Calculated properties

compound  space group  case  method  result
Ca5Ga2As6  Pbam  -  r2SCAN meta-GGA  calculated least direct gap 0.38 eV
Cu2ZnGeTeS3  Cm  -  strained cells' stresses (r2SCAN+rVV10)  longitudinal modulus, as AMSET was given it 120 GPa
(111) γ''-NbNi3 surface  I4/mmm  spin-unpolarized  r2SCAN meta-GGA  surface energy 2.67 J/m²
rock salt MgS  Fm-3m  gap: G0W0, wavelength: 589, thickness: 500  r2SCAN with independent particles and G0W0's gap, at 589 nm  refractive index at 589 nm, if that lies below the direct gap 2.21; birefringence at 589 nm, if that lies below the direct gap 0.000